near-interface oxygen interstitial in HfO2/SiO2/strained Si0.5Ge0.5(001) (lattice-matched in plane to Si), 0.8 Å into the amorphous SiO2 from interface 1, the upper (001) face of Si0.5Ge0.5 against SiO2, bonded to 2 Si at charge 0, bonded to 2 Si at charge -2, Fermi level at the VBM of Si0.5Ge0.5, against O2 molecules | HISS (remark: one site in one model; includes a wider rearrangement of the stack; its rebonding leaves an atom further out short of a bond; not converged with the cell's size; its depth differs with its charge; not checked against measurements) | formation energy for a defect charge of -2 -0.39 eV
Al(CH3) on Al(CH3)-precovered (6.9 nm⁻²) Al/Rh-terminated RhAl(110), cell cross-section 1.01 nm^2 | r²SCAN+rVV10//rev-vdW-DF2 (remark: the same calculation in rev-vdW-DF2 missed its lab check on clean surfaces) | ΔE_f (vs. Al(s), CH4(g), H2(g)) -0.06 eV | change in adsorption energy relative to the clean surface (positive = weaker binding) 0.95 eV
an O vacancy near the interface of nitrided SiO2 on Si(001), 5.4 Å into the amorphous SiO2 from interface 1, at a site bonded to 2 Si, Fermi level at the VBM of Si, against O2 molecules | HSE06 (remark: one site in one model; not checked against measurements) | formation energy for a defect charge of 0 5.04 eV
SiH3SiH2 adsorbed on Ru/Si-terminated CsCl-type RuSi(110) precovered with 3.1 PF3 per nm², cell cross-section 0.97 nm^2 | optB88-vdW//rev-vdW-DF2 (remark: the same calculation in rev-vdW-DF2 missed its lab check on clean surfaces; an adsorbate has partly split) | E_form using SiH4 gas and H2 gas as references -1.78 eV
interstitial C near the interface of amorphous HfO2 on amorphous InGaZn4O7, 1.1 Å into the amorphous InGaZn4O7 from interface 2, bonded to 3 O at charge +4, bonded to 1 In + 2 O at charge 0, Fermi level at the VBM of amorphous InGaZn4O7, against graphite | HSE06 (remark: one site in one model; not converged with the cell's size; an unsure charge correction; its depth differs with its charge; not checked against measurements) | formation energy for a defect charge of +4 -9.66 eV
atomic O adsorbed on Al-terminated γ-TiAl(110) precovered with 17.5 Al per nm², cell cross-section 1.37 nm^2 | r²SCAN+rVV10//rev-vdW-DF2 (remark: the same calculation in rev-vdW-DF2 missed its lab check on clean surfaces; the slab's lower magnetic state isn't used) | E_form using H2O gas and H2 gas as references -1.93 eV | change in adsorption energy relative to the clean surface (positive = weaker binding) 0.16 eV
an As vacancy near the interface of pseudomorphic In0.5Al0.5As on In0.5Ga0.5As(001), 8.1 Å into the In0.5Al0.5As from interface 2, at a site bonded to 2 Al + 2 In, Fermi level at the VBM of In0.5Ga0.5As, against grey As | HISS (remark: one site in one model; not checked against measurements) | formation energy for a defect charge of +1 2.83 eV | formation energy for a defect charge of 0 3.91 eV | formation energy for a defect charge of -1 4.90 eV
Zn on Al's site near the interface of amorphous Al2O3 on amorphous InGaZn4O7, 1.9 Å into the amorphous Al2O3 from interface 2, at a site bonded to 5 O, Fermi level at the VBM of amorphous InGaZn4O7, against hcp Zn and fcc Al | HISS (remark: one site in one model; not converged with the cell's size; a hybrid's energy for a metal is a doubtful reference; not checked against measurements) | formation energy for a defect charge of 0 6.75 eV | formation energy for a defect charge of -1 7.66 eV
Si_Al near the a-Al2O3/a-InGaZnO4 interface, 0.5 Å into the amorphous Al2O3 from interface 2, at a site bonded to 4 O, Fermi level at the VBM of amorphous InGaZnO4, against Si and fcc Al | HSE06 (remark: one site in one model; a hybrid's energy for a metal is a doubtful reference; not checked against measurements) | formation energy for a defect charge of +1 -2.22 eV
N_O near the a-Al2O3/a-In3GaZn2O8 interface, 0.1 Å into the amorphous In3GaZn2O8 from interface 1, at a site bonded to 1 Al + 1 Ga + 1 In, Fermi level at the VBM of amorphous In3GaZn2O8, against N2 molecules and O2 molecules | r²SCAN (remark: one site in one model; includes a wider rearrangement of the stack; not converged with the cell's size; its depth differs with its charge; not checked against measurements) | formation energy for a defect charge of +5 -0.02 eV
SiH3 adsorbed on Si-terminated NiSi2(111) precovered with 7.8 Cl per nm², 1.15 nm² cell | optB88-vdW//rev-vdW-DF2 (remark: the same calculation in rev-vdW-DF2 missed its lab check on clean surfaces; the surface itself rearranges; the layer rearranges into a higher form than its reference, and a lower one may exist) | E_form using SiH4 gas and H2 gas as references 0.73 eV | change in adsorption energy relative to the clean surface (positive = weaker binding) 1.40 eV
one added water molecule (whole or as two hydroxyls) in amorphous Ga-Zn oxide (Ga:Zn = 1:2), at a site beside a void where it rests at charge 0 as two hydroxyls, with O bonded to Ga at 1.98 Å, Zn at 2.06 Å, Zn at 2.11 Å, and O bonded to Zn at 2.03 Å, Zn at 2.08 Å, Zn at 2.09 Å, Fermi level at the conduction band minimum, against water vapour | r²SCAN (remark: a learned potential made the glass; not checked against measurements, and a related check on crystals missed; without dispersion; one site in one model) | energy of formation for charge state 0 -1.53 eV